formula	symmetry	system	theory	electron affinity (EA) [eV]
ZnSiN2	P3m1	(11-20) surface, 4.6 Å film	PBEsol	4.47